We ran HSE06 on r2SCAN geometries on an O atom (bonded to 3 Zn; 3.55 Å from the defect) at interstitial H (charge -1; as a hydroxyl; nearest metals Ga at 2.3 Å, Zn at 2.3 Å, Zn at 2.6 Å, Zn at 2.7 Å and Zn at 2.8 Å) in amorphous In-Ga-Zn-O (In:Ga:Zn = 1:3:6) (remark: such values missed their lab check; a learned potential made the glass; metals trap two of the electrons, and in HSE06 such forms are almost never as stable as charge +1; the sign means little, as η is near 1) and found that its ¹⁷O QCC (C_Q) is 3.00 MHz.
We ran HSE06 on r2SCAN geometries on an O atom (bonded to 2 In and 2 Zn; 2.89 Å from the defect) at an O vacancy holding two H (charge +2; as one H on metal and a hydroxyl; the missing O was bonded to 2 In and 2 Zn; nearest metals Zn at 1.9 Å, In at 2.2 Å, In at 2.5 Å, Zn at 2.6 Å and Ga at 3.3 Å) in amorphous In-Ga-Zn oxide (In:Ga:Zn = 1:1:2) (remark: such values missed their lab check; a learned potential made the glass) and found that its ¹⁷O QCC (C_Q) is -2.63 MHz.
When an O atom (bonded to 4 In at 2.10 to 2.29 Å) in amorphous oxide of In and Ga in the atomic ratio 1:2 (pristine, quenched model 5) is calculated with LAK on r2SCAN geometries (remark: such values missed their lab check; a learned potential made the glass), the ¹⁷O QCC (C_Q) is -2.90 MHz.
We ran LAK on r2SCAN geometries on an O atom (bonded to 1 In and 4 Zn at 2.04 to 2.21 Å) in amorphous In-Zn oxide (In:Zn = 1:1) (defect-free, quenched sample 5) (remark: such values missed their lab check; a learned potential made the glass) and found that its ¹⁷O QCC (C_Q) is 1.22 MHz.